First-principles data

Q: What does r2SCAN molecular dynamics give for one impact of a neutral 35 eV Ar atom on GaN(0001) partially Cl-terminated, 3 Cl to every 4 top-layer Ga (0° incidence, aimed 0.1 Å from the midpoint of the widest opening between the uppermost atoms, line of flight 0.89 Å from a Ga atom lying 0.1 Å beneath the top and 0.96 Å from a N atom lying 0.7 Å beneath the top, T_slab = 0 K, depths below the topmost host atom (negative above)) (remark: one trajectory, not a mean)?
A: The E_kin of the slab at 33.3 fs is 4.88 eV, the E_kin of the slab at 65 fs is 15.80 eV, the E_kin of the slab at 123.8 fs is 9.18 eV, the E_kin of the slab at 181.5 fs is 13.56 eV, the E_kin of the slab at 219.3 fs is 15.33 eV and the E_kin of the slab at 260.6 fs is 13.02 eV.

Task: estimate the r2SCAN molecular dynamics result for one impact of a neutral 25 eV Cl atom on clean (100) surface of TiN (along the normal, targeting a point 0.1 Å from the highest Ti, on a line 0.10 Å from Ti 0.2 Å under the top and 0.10 Å from N 2.2 Å under the top, slab at 0 K, depths under the host's highest atom (negative = above)) (remark: one trajectory, not a mean).
Answer: E_kin of the slab at 44.7 fs 8.92 eV, E_kin of the slab at 86 fs 12.87 eV and E_kin of the slab at 209.4 fs 6.72 eV

Task: estimate the r2SCAN molecular dynamics result for one impact of a neutral 25 eV Kr atom on CH3-functionalized amorphous SiO2 (4.1 Si-CH3 per nm²) (along the surface normal, aiming point 0.1 Å from the uppermost Si atom, trajectory missing H 1.7 Å above the top by 1.28 Å and C 0.8 Å above the top by 1.40 Å, 0 K slab, depth d > 0 below the host's highest atom, d < 0 above it) (remark: the total energy wasn't well conserved; one trajectory, not a mean; a learned potential made the glass).
Answer: E_kin of the slab at 343.4 fs 8.95 eV

Task: estimate the r2SCAN molecular dynamics result for one impact of a neutral 50 eV Ar atom on clean Mo(110) (incident perpendicular to a 0 K slab, targeted 0.1 Å from the uppermost Mo atom, undeflected path passing 0.10 Å from a top Mo atom and 1.47 Å from one 2.1 Å below the top, depths positive below and negative above the uppermost host atom) (remark: one trajectory, not a mean).
Answer: E_kin of the slab at 28.3 fs 35.03 eV, E_kin of the slab at 38.2 fs 25.54 eV, E_kin of the slab at 46.9 fs 24.97 eV, E_kin of the slab at 55.6 fs 25.07 eV, E_kin of the slab at 64.3 fs 20.27 eV and E_kin of the slab at 107.4 fs 11.20 eV

Task: estimate the r2SCAN molecular dynamics result for one impact of a neutral 50 eV Ar atom on Si0.5Ge0.5(100)-2×1 passivated with one chlorine atom per dimer atom (normal incidence, aimed 0.1 Å from the highest Si atom, on a line passing 0.64 Å from an Cl 1.9 Å above the top and 0.10 Å from an Si at the top, slab at 0 K, depths below the host's highest atom, negative above it) (remark: one trajectory, not a mean).
Answer: E_kin of the slab at 34.1 fs 33.41 eV, E_kin of the slab at 58.4 fs 31.90 eV, E_kin of the slab at 92.4 fs 24.09 eV, E_kin of the slab at 174.7 fs 15.74 eV, E_kin of the slab at 221.2 fs 13.88 eV and E_kin of the slab at 263.2 fs 12.43 eV

Q: What does r2SCAN molecular dynamics give for one impact of a neutral 50 eV Ar atom on initially bare monoclinic HfO2(-111), after adding 10.7 HF per nm² (normal incidence, impact parameters 1.26 Å to H (0.3 Å deep) and 1.79 Å to F (0.2 Å deep), slab at 0 K, depth measured from the topmost host atom, positive inward) (remark: the total energy wasn't well conserved; one trajectory, not a mean)?
A: The E_kin of the slab at 0.8 fs is 0.00 eV, the E_kin of the slab at 5 fs is 0.00 eV, the E_kin of the slab at 9.2 fs is 0.01 eV, the E_kin of the slab at 13.5 fs is 0.19 eV, the E_kin of the slab at 17.9 fs is 1.51 eV and the E_kin of the slab at 22.5 fs is 3.84 eV.